First-principles data

RPBE//rev-vdW-DF2 predicts that the elementary step CCHCHCCHC* → CCHCHC* + CHC* over Rh(111) in the presence of 4.0 preadsorbed CO species per nm² (lateral cell area: 1.01 nm²) (remark: not checked against measurements) has a ΔE of reaction with adsorbates at infinite separation of 0.32 eV.